Simulation summary

- Sc4CdCu2Zn (space group R-3m), -0.75% biaxial strain in the (0001) plane: r2SCAN+D3(BJ)-ATM volume per atom 18 Å^3/atom